Computed values

a free-standing (101) slab of polar orthorhombic (Pca21) ZrO2 with 8 cation layers (polar axis c, with 1 × (O added as a peroxide) on each face per 37 Å² cell) was studied in HSE06 on r2SCAN+rVV10 geometries (remark: not checked against measurements; includes the effect of the field from its faces' net charge; the bare film is only metastable; it may have no barrier to the lower form; only metastable), where its E_ads per O bound as peroxide (vs. bare film + O2, negative if favorable) equals 0.077 eV.

Within one-shot HSE06 on r2SCAN+rVV10 orbitals and geometries, an unsupported (100) nanosheet comprising 6 cationic layers of antipolar Pbca-Hf0.5Zr0.5O2 (indexed on a 10.0 × 5.2 × 5.1 Å cell, Hf and Zr in alternate planes, with 1 × (O replaced by 2 F) on each face per 27 Å² cell) (remark: not checked against measurements; the bare film is only metastable) is found to have a formation energy of the F-substituted slab from the clean slab and HF with loss of H2O, per O replaced by 2 F (negative if favourable) of -2.461 eV and a ΔIP vs. bare film (bulk VBM reference, mean of both surfaces) of 1.18 eV.

Within LDA on r2SCAN+rVV10 geometries, a free-standing (011) slab of polar orthorhombic (Pca21) HfO2 with 8 cation layers (polar axis c, with 1 × (F⁻ added on the positive face and O replaced by F on the negative face) per 37 Å² cell) (remark: not checked against measurements; the bare film is only metastable) is found to have a ΔE_rxn per surface charge pair for bare slab + HF → modified slab + H2O of -3.895 eV.